Simulation summary

Within rev-vdW-DF2, atomic I adsorbed on Ru(0001) precovered with 1.3 hfac per nm² (1.59 nm² cell, hfac: hexafluoroacetylacetonate) (remark: this method missed its lab check on clean surfaces; the clean surface's cell may differ in width) is found to have a ΔΔE_ads vs. clean surface (positive = weaker binding) of -0.03 eV. Within RPBE//rev-vdW-DF2, the BH2 adsorbate on Mo(110) precovered with acetylacetonate (acac) at an areal density of 2.3 nm⁻² (1.75 nm² cell, acac: acetylacetonate) (remark: the same calculation in rev-vdW-DF2 missed its lab check on clean surfaces; the layer rearranges into a higher form than its reference, and a lower one may exist; the layer has a lower arrangement that the search missed; the clean surface's cell may differ in width) is found to have a ΔΔE_ads vs. clean surface (positive = weaker binding) of 0.40 eV.